Simulation summary

the reaction SiCl4* → SiCl3* + Cl* on Si-terminated NiSi2(111) precovered with 1.7 PF3 per nm², 1.15 nm² cell / RPBE//rev-vdW-DF2 (remark: only an estimate, as no saddle converged) / change in transition-state energy from the clean surface, with both energies relative to the gas: -0.17 eV
Al(N(CH3)2)3 adsorbed on Al/Ni-terminated NiAl(110) precovered with 4.3 N(CH3)2 per nm², 1.64 nm² cell / RPBE//rev-vdW-DF2 (remark: the same calculation in rev-vdW-DF2 missed its lab check on clean surfaces; the search may have missed a lower arrangement of the layer) / energy of adsorption (negative = exothermic): 0.40 eV
In-Ga-Zn oxide (amorphous, 5:1:6 metal atomic ratio), In atom (neighbours O at 2.01, 2.06, 2.11 and 2.16 Å; nearest metal Zn at 2.92 Å; 2.59 Å from the defect) at an O vacancy (charge +2; the missing O was bonded to 2 In and 1 Ga; nearest metals Ga at 1.8 Å, In at 2.4 Å, In at 2.6 Å, Zn at 3.2 Å and In at 3.5 Å) / HSE06 on r2SCAN geometries (remark: such values missed their lab check, which had only other elements; a learned potential made the glass; the sign means little, as η is near 1) / indium-115 quadrupolar coupling C_Q: -370 MHz / electric-field-gradient (EFG) asymmetry η: 0.93
NH-decorated O vacancy near the interface of orthorhombic Hf<sub>0.5</sub>Zr<sub>0.5</sub>O<sub>2</sub>(100) on an amorphous SiO<sub>2</sub> layer, 0.3 Å into the orthorhombic Hf0.5Zr0.5O2 from interface 1 / hybrid DFT (HSE06) (remark: one site in one model; the passivant doesn't stay bonded at the defect; includes a wider rearrangement of the stack; its depth differs with its charge; this method missed its lab check) / E(+6/+5) − E<sub>v</sub>, orthorhombic Hf<sub>0.5</sub>Zr<sub>0.5</sub>O<sub>2</sub>: 0.50 eV